DFT results

crystal & space group & functional & quadrupole coupling size (Sb) [MHz] & highest NQR line (Sb) [MHz] \\
\hline
orthorhombic Eu$_{2}$VSbO$_{7}$ & Ima2, no. 46 & DFT-r2SCAN & 123 & 36.5 \\